Simulation summary

formula & space group & case & method & result \\
\hline
AcRaGe$_3$ & I$\bar{4}$2d, No. 122 & - & HSE & theoretical density 7.09 g cm⁻³; E$_{compound}$ − E$_{competing}$ phases 51 meV atom⁻¹ \\
AlOs$_4$FeB$_2$ & P$\bar{6}$m2, No. 187 & - & r²SCAN & maximum local magnetic moment 2.96 Bohr magnetons; magnetization 0.00 T; abs(P(E$_F$)) 0.00 %; FM stabilisation energy against the most favourable competing order -142 meV per magnetic atom \\
OsCr$_2$C & R$\bar{3}$m, No. 166 & NM calculation & r²SCAN & bulk modulus B$_0$ 329 GPa \\
SnCoNiS$_4$ & P2$_1$, No. 4 & - & r2SCAN+rVV10 & net magnetization 0.14 μB per atom \\
PdGeF6 & Fm-3m & - & HSE & theoretical minimum direct band gap 3.82 eV; theoretical density 3.90 g cm⁻³; E$_{compound}$ − E$_{competing}$ phases 24 meV atom⁻¹ \\
CrAlGeSe$_5$ & Pnma, No. 62 & - & r2SCAN+rVV10 & theoretical density 4.47 g cm⁻³; E$_{compound}$ − E$_{competing}$ phases 44 meV atom⁻¹; E$_{coh}$ per atom 3.79 eV per atom \\
Ni$_3$Ti$_2$ZrAs & Cmmm, No. 65 & - & r²SCAN & net magnetization 0.00 μB per atom \\
PdNiTi$_2$ & Pmm2, No. 25 & - & r²SCAN & theoretical band gap E$_g$ 0.00 eV \\
CuPt2ScO6 & P-1 & - & r²SCAN & cell volume per atom 11.2 Å3/atom \\
Ti$_3$MgO$_4$ & Pm$\bar{3}$m, No. 221 & - & r2SCAN+U & formation energy from the elements -2.59 eV per atom \\
BC$_3$N & R$\bar{3}$m, No. 166 & - & r²SCAN & bulk modulus B$_0$ 142 GPa \\
NbInO$_3$ & P$\bar{1}$, No. 2 & - & r²SCAN & formation energy from the elements -2.30 eV per atom \\